| compound | symmetry | case | method | atomic volume [Å³/atom] |
|---|---|---|---|---|
| AlB₃N₂P₂ | No. 156 | ε_biax = +2.4% in the (0001) plane | r2SCAN+D3(BJ) | 11 |